First-principles data

formula  space group  method  resistivity × MFP, worst axis [×10⁻¹⁶ Ω m²]
CeRuIn$_{5}$  P4/mmm, tetragonal  r2SCAN  26.7
Ag$_{4}$Zn$_{8}$Al  Pmm2, orthorhombic  r2SCAN  18.3